Calculated properties

Al₄PAs₂Sb in P3m1, #156 by r²SCAN => Debye temperature from elastic constants 389.3 K
scandium gallium aluminum nitride (ScGaAlN₃) in P3m1, #156 by PBE => Debye temperature from elastic constants 771.6 K
nickel nitride (Ni₄N) in R-3m, #166 by SevenNet-0 (machine-learned potential) => Debye temperature from elastic constants 401.1 K
indium aluminum antimonide (In₂AlSb₃) in P3m1, #156 by r²SCAN => Debye temperature from elastic constants 228.3 K
SiC in I212121 by PBEsol => Debye temperature from elastic constants 921.0 K [observed: SiC (3C, F-43m): Debye temperature = 1200 K (300 K)]
ordered Ga₀.₇₅Al₀.₂₅As in P-4m2, #115 by PET-MAD-S 1.6 (machine-learned potential) => Debye temperature from elastic constants 334.8 K
Zr-Al-Sn compound ZrAl₂Sn in Pmm2, #25 by PBE => Debye temperature from elastic constants 348.3 K
YLuO3 in P3m1 by PBEsol => Debye temperature from elastic constants 356.9 K